Simulation summary

With r²SCAN molecular dynamics, we obtain for the recoil ejection of GeF from the surface of p(2×2)-reconstructed Ge(100) slab (initially adsorbate-free, tilted dimers) with F added at a surface density of 3.1 nm⁻² (5.666 eV center-of-mass recoil of GeF along the outward normal, with its Ge atom 1.67 Å below the highest atom and 3 Ge-Ge bonds to the substrate, cell area 1.28 nm², T = 0 K, one trajectory) a vertical displacement of GeF at 15.83 fs of 0.53 Å, a vertical displacement of GeF at 33.5 fs of 1.05 Å, a vertical displacement of GeF at 53.11 fs of 1.53 Å, a vertical displacement of GeF at 76 fs of 2.01 Å, a vertical displacement of GeF at 105.42 fs of 2.55 Å and a vertical displacement of GeF at 134.84 fs of 3.01 Å.